Computed values

1. thallium zinc telluride (Tl2ZnTe2) (space group C2/c): r2SCAN+rVV10 volume per atom 32.2 Å³/atom
2. Li2MgGeTe4 (space group I-4): r2SCAN meta-GGA volume per atom 31.5 Å³/atom